Computed values

| crystal | symmetry | method | layer exfoliation energy [meV Å⁻²] | energy of exfoliation [meV atom⁻¹] | monolayer density of states at the Fermi level [per eV per atom] | monolayer band overlap [eV] | vacuum potential jump across the isolated layer [eV] |
|---|---|---|---|---|---|---|---|
| V2SeS3 | Pm | r2SCAN+rVV10 | 23.5 | 74 | 0.14 | 0.24 | 0.19 |